hybrid DFT (HSE06) gives SrAuS2 (space group R-3m) (remark: doubtful: the cell's symmetry or starting geometry may have kept it from a lower structure) a C44 of -2.05 GPa.
DFT (r2SCAN) gives RhCoCdAl (space group F-43m) (remark: doubtful: the cells may be in different spin or electronic states, so their differences needn't come from the stated change) a C44 of 79.40 GPa.
DFT (r2SCAN) predicts that CaAl2Bi2 (space group P63/mmc) (using the CaIn2Bi2 cell parameters) has a C44 of 18.19 GPa, a polycrystalline Poisson's ratio ν (Hill average) of 0.165, a vL (polycrystal) of 3.229 km/s, an aggregate shear-wave velocity VS of 2.046 km/s and a Debye temperature ΘD from the average sound velocity of 205.9 K.
EAM (force field) gives Cu3FePdNi3 (space group P4mm) a C44 of 86.96 GPa, a polycrystalline Poisson's ratio ν (Hill average) of 0.318, a vL (polycrystal) of 4.792 km/s, an aggregate shear-wave velocity VS of 2.474 km/s and a Debye temperature ΘD from the average sound velocity of 361.0 K.
Stillinger-Weber (force field) predicts that ordered Zn0.5Cd0.5Se (space group R3m) has a C44 of 24.40 GPa, a polycrystalline Poisson's ratio ν (Hill average) of 0.286, a vL (polycrystal) of 4.247 km/s, an aggregate shear-wave velocity VS of 2.323 km/s and a Debye temperature ΘD from the average sound velocity of 263.5 K.
MACE-MPA-0 (machine-learned potential) predicts that Hf4MoCN4 (space group I4mm) has a C44 of 109.4 GPa, a polycrystalline Poisson's ratio ν (Hill average) of 0.293, a vL (polycrystal) of 6.182 km/s, an aggregate shear-wave velocity VS of 3.342 km/s and a Debye temperature ΘD from the average sound velocity of 491.2 K.
EAM (force field) predicts that Co4Pd4PtCu4 (space group I4/m) has a C44 of 74.27 GPa, a polycrystalline Poisson's ratio ν (Hill average) of 0.358, a vL (polycrystal) of 4.350 km/s, an aggregate shear-wave velocity VS of 2.043 km/s and a Debye temperature ΘD from the average sound velocity of 292.0 K.
PET-OMat-S (machine-learned potential) gives ScCu4Sb2 (space group P42/mnm) a C44 of 12.68 GPa, a polycrystalline Poisson's ratio ν (Hill average) of 0.418, a vL (polycrystal) of 3.890 km/s, an aggregate shear-wave velocity VS of 1.463 km/s and a Debye temperature ΘD from the average sound velocity of 191.6 K.